CHGNet 0.3.0 (machine-learned potential) run on CoPd3Cu2Sn6 (No. 164), uniaxial [0001] strain of -1% finished: cell volume per atom = 19.5 Å^3/atom
PBEsol+D3(BJ) run on Ge3Sn2SiN8 (No. 6), uniaxial [100] strain of +3% (remark: doubtful) finished: orientationally averaged effective hole mass (harmonic average) = 1.902 m0
GGA-PBEsol run on ordered Cd0.5Hg0.5Se (No. 160), (0001) in-plane biaxial strain of -3%, no out-of-plane cell relaxation finished: ΔE vs. the undeformed cell = 21.03 meV atom⁻¹, half-trace of the in-plane stress tensor (compression negative) = -4.048 GPa
rigid-ion Morse (force field) run on Ba2ZrTiO6 (P4/mmm), +1% biaxial strain in the (001) plane finished: cell volume per atom = 13.9 Å^3/atom